With HSE, we obtain for AgTeO₄ in Cccm, no. 66 a computed direct gap E_g^dir of 1.75 eV and a computed SOC-corrected band gap of 1.74 eV. Calculations on Cs2K2HgSb2 in R-3m with r2SCAN+rVV10 shifted to the HSE06 gap yield a refractive index perpendicular to the c axis at 589 nm of 2.54 and a real part of the refractive index for E ∥ c at 589 nm of 4.53.